Task: estimate the HSE06 hybrid DFT result for Li replacing Ta (Li_{Ta}) in M-type lutetium tantalate (1 in 4).
Answer: ΔE_sub 12.7 eV

Q: What does MVS give for the BiCY3(10-10) surface in P6_3/mmc, No. 194 (17.5 Å film)?
A: The workfunction is 3.5 eV.

Q: What does HSE06+D3(BJ) give for a neutral vacant Al site (Va_{Al}) in ordered Ga0.75Al0.25Se0.5S0.5 in P3m1, No. 156 (32-atom cell, from the pure elements) (remark: doubtful: it includes the strain energy of another functional's geometry)?
A: The energy of formation is 3.7 eV.

Q: What does DFT (PBEsol) give for the (010) surface of Ni2GeSi in Pmc21 (16.9 Å film)?
A: The specific surface energy is 2.2 J m⁻².

Q: What does HSE06 hybrid DFT give for the ordered Mg1.5Zn4.5Al(001) surface in Immm, No. 71 (11.7 Å film)?
A: The calculated Eg is 0.0 eV.

Task: estimate the DFT-LDA result for the CsKSnZn(010) surface in Ama2, No. 40 (12.3 Å film).
Answer: workfunction 2.5 eV

Task: estimate the MACE-MPA-0 (machine-learned potential) result for Sr substituting for La (3-fold site) in La7Pt2Te2 in Imm2 (1 in 21).
Answer: ΔE_sub 0.2 eV

Task: estimate the r2SCAN+SOC result for the CuHfSc2(110) surface in P4/mmm, No. 123 (8.9 Å film).
Answer: D(E) averaged from about 0.2 eV below to about 0.2 eV above EF 1.107 states/eV per atom

Q: What does HSE06 hybrid DFT give for the Pb3SSe2(100) surface in P2_1/m, No. 11 (14.8 Å film)?
A: The calculated direct band gap is 1.250 eV.

Q: What does r2SCAN+SOC give for Y replacing W (Y_{W}) in hP12-tungsten diboride in P6_3/mmc, No. 194 (6.25% Y)?
A: The D(E) averaged from about 0.4 eV below to about 0.4 eV above EF is 0.256 states/eV per atom.

Q: What does HSE06 hybrid DFT give for a neutral O vacancy (2-fold site) in a sheet of HfMo2O8 (33-atom cell)?
A: The calculated maximum bandgap in the neighbourhood of the Fermi energy is 2.710 eV and the calculated electronic gap between occupied and empty levels is 2.070 eV.

Q: What does DFT (PBEsol) give for BiCuSr in P-6m2, No. 187?
A: The bulk modulus B is 47 GPa.